First-principles data

compound & symmetry & system & functional & remark & ΔHf (EF = E_VBM + Eg/2) [eV] \\
\hline
Al5As3S3 & Pmm2, no. 25 & point defect Mg_Al, site 2g at 0 0.35 0.03, in the growth that favours it most & r2SCAN with HSE06 band edges & further charges may be stable & 0.92 \\